Simulation summary

Crystal & Symmetry & System & Functional & Remark & Result \\
\hline
Si (silicon) & Fd$\bar{3}$m & Si-site Ag impurity at the Frank partial bounding an extrinsic stacking fault, Burgers vector 1/3⟨111⟩, line along ⟨110⟩, fault plane (111), core structure: 5/7 ring, with every atom fourfold, one defect per 15.4 Å of line & DFT-r2SCAN & - & d$_{min}$(Ag–X) in bulk, X = any neighboring atom, charge state 0 2.46 Å; Löwdin charge of Ag in the bulk, charge state 0 0.69 e; local magnetic moment of Ag in the bulk host, charge state 0 (Hirshfeld partitioning) 0.48 μ_B; ΔV$_{rel}$ (bulk, q = 0) 4.9 Å³ \\
single Ag impurity in phosphosilicate glass at 1 P : 8 Si & - & charge +1, mean over cells' lowest sites & DFT-r2SCAN & this method missed its lab check; the glass is a bond-switching model & nearest-neighbor distance of Ag 2.23 Å \\